crystal; space group; theory; result
CsKNiI4; P21/m; r2SCAN+U+rVV10; heat of formation -1.09 eV/atom
LuSbI6; C2; r2SCAN+rVV10; "average Lu Bader charge 1.91 e; average Sb Bader charge 1.06 e; average I Bader charge -0.50 e"
lithium yttrium double molybdate; #2; r2SCAN; "effective mass m_n* for electrons 18° away from the a axis 9.6 m_0; m_e* at 4° from [110] 24 m_0"
Rb₆MnI₈; #148; r2SCAN+U+rVV10; "valence band edge splitting ΔE_v between spin channels 0.03 eV; opposite-spin conduction band edge above the CBM 0.30 eV"
La₃Ga₄Al₄; #71; r2SCAN; "interband contribution to ε_2 at 3 eV 18; interband contribution to ε_2 at 5 eV 7.8"
Ba₄AuZn₃; #25; r2SCAN; resistivity–mean free path product along the worst axis 47.6 ×10⁻¹⁶ Ω m²
W₂IrB₂; #71; r2SCAN; computed energy gap including spin-orbit interaction 0.00 eV
Y₂Ga; #59; r2SCAN; "minimum yttrium–gallium bond distance d_min 2.92 angstrom; closest Y–Y contact distance 3.14 angstrom"
hexagonal boron nitride; -; r2SCAN+rVV10; splitting of the top two valence bands 0.00 eV
Fr₅AuH₄; #71; HSE06; computed E_gap 2.24 eV
Cs₂KNp₃O₁₂; #166; r2SCAN; computed E_gap 1.20 eV
VAsO2; C2/m; r2SCAN+U; K_0 135 GPa
CaGeSi; R-3m; r2SCAN; DOS(E_F) 0.15 per eV per atom
BiGaO₂S; #99; r2SCAN; splitting of the top two valence bands 0.35 eV
lead chloroiodide; #62; r2SCAN+rVV10; splitting of the top two valence bands 0.00 eV
chromium oxide hydroxide; #160; r2SCAN+U+rVV10; "magnitude of C_Q(H) 0.101 MHz; max. NQR freq. (H) 0.076 MHz"
Sc₄GaTe₃; #13; r2SCAN; "Sc-3d N(E_F) per eV per Sc atom 0.63; Ga-4s N(E_F) per eV per Ga atom 0.002; Ga-4p N(E_F) per eV per Ga atom 0.10; Te-5s N(E_F) per eV per Te atom 0.002; Te-5p N(E_F) per eV per Te atom 0.045"
Pd₂SnSi; #11; r2SCAN; resistivity–mean free path product along the worst axis 16.2 ×10⁻¹⁶ Ω m²
Cu₂GaTe₃; #9; r2SCAN+rVV10; "minimum copper–tellurium bond distance d_min 2.53 angstrom; minimum gallium–tellurium bond distance d_min 2.61 angstrom"
C13H13IO4S; P-1; r2SCAN+rVV10; "number of 3p electrons per sulfur atom in filled states 2.8; sulfur 3p band centre (filled states only, valence band top at zero) -4.96 eV; number of 5p electrons per iodine atom in filled states 5.0; iodine 5p band centre (filled states only, valence band top at zero) -1.64 eV"
Ruddlesden–Popper Sr₄Ru₃O₁₀; #64; r2SCAN; "C_abs/V of a small sphere in water (400–700 nm) 8.3 μm²/μm³; C_abs/V of a small sphere in water (700–1350 nm) 19 μm²/μm³"
RaMnF₄; #36; r2SCAN+U; "conduction-band density-of-states effective mass 0.47 m_0; conduction band effective density of states N_c at 300 K 8.1e+18 cm^-3; energy difference from the first conduction band to the next with the same spin 1.52 eV; hole density-of-states effective mass 24 m_0; effective valence band density of states (300 K) 3e+21 cm^-3; spacing between the uppermost valence band and the next one of like spin 0.00 eV"
tetragonal bismuthyl chloride; #129; r2SCAN+rVV10; electron effective mass 0.37 m_0
RbMnPaS3; Cmcm; r2SCAN+rVV10; "minimum manganese–sulfur bond distance d_min 2.37 angstrom; minimum protactinium–sulfur bond distance d_min 2.72 angstrom; minimum rubidium–sulfur bond distance d_min 3.32 angstrom"